First-principles data

tetragonal Li4Hf16Pd17Sn17 [I-4, no. 82] (element: Sn) was studied in r²SCAN, where its range of ¹¹⁹Sn Mössbauer isomer shifts across sites equals 0.01 mm/s and its ¹¹⁹Sn quadrupole splitting equals 0.20 mm/s.